Computed values

Crystal; Symmetry; System; Theory; Result
Ru₂IrNiAl₄; R3̄m, #166; -; PBEsol; DOS near EF (about ±0.4 eV) 0.205 states/eV per atom
Ti₃Nb₃Ir₂; R32, #155; neutral Nb_Ir, 32-atom cell; r2SCAN; DOS near EF (about ±0.4 eV) 0.886 states/eV per atom
Pt7Ag5; Pmm2; -; HSE06; DOS near EF (about ±0.4 eV) 0.506 states/eV per atom
rutile vanadium dioxide; -; Br_O, 1 in 16; r2SCAN; "DOS near EF (about ±0.4 eV) 0.213 states/eV per atom; spin polarisation near the Fermi level 98.43 %; M_tot per cell 9 μB; highest spin moment of any atom 1.107 μB"
SrNi₄Sn₂; I4/mcm, #140; -; SG4; DOS near EF (about ±0.4 eV) 0.804 states/eV per atom
Ti₈Al; I4/mmm, #139; -; r²SCAN+SOC; DOS near EF (about ±0.4 eV) 1.225 states/eV per atom
Cu₃SbS₄; Pmn2₁, #31; Hg_Cu (site 1 of 2), 1 in 12; LDA; DOS near EF (about ±0.4 eV) 0.376 states/eV per atom
RuRhTe₄; P2₁/c, #14; neutral V_Te (next to 2 Rh, 1 Ru and 1 Te), 24-atom cell; PBEsol; DOS near EF (about ±0.4 eV) 0.376 states/eV per atom
Mg₂In₄Ga; P1, #1; -; r²SCAN+rVV10; DOS near EF (about ±0.4 eV) 0.383 states/eV per atom
rhombohedral Mn₅Al₈; -; Ag_Mn (next to 6 Al and 6 Mn), 1 in 10; r²SCAN+rVV10; "DOS near EF (about ±0.4 eV) 0.495 states/eV per atom; spin polarisation near the Fermi level -28.01 %; highest spin moment of any atom 3.531 μB"
Cu3Au-type Ni₃In; -; Mn_Ni, 16.7% Mn; HISS; "DOS near EF (about ±0.4 eV) 0.271 states/eV per atom; spin polarisation near the Fermi level -11.14 %; M_tot per cell 6.679 μB; highest spin moment of any atom 4.266 μB"
Pd₂CuAs; Fm3̄m, #225; Au_Cu, 1 in 8; rVV10; DOS near EF (about ±0.4 eV) 0.450 states/eV per atom
ruthenium monoboride (RuB); P6̄m2, #187; Li_Ru, 1 in 18; PBEsol; DOS near EF (about ±0.4 eV) 0.314 states/eV per atom
ScHf₂ZrN₄; P2/m, #10; -; SG4; DOS near EF (about ±0.4 eV) 0.288 states/eV per atom
Sn₆AsTe₃S₂; C2/m, #12; Ga_Sn (site 1 of 2), 1 in 18; r2SCAN; DOS near EF (about ±0.4 eV) 0.321 states/eV per atom
Ga₄N₃As; Cm, #8; Mg_Ga (next to 3 N), 1 in 16; OFR2; DOS near EF (about ±0.4 eV) 0.063 states/eV per atom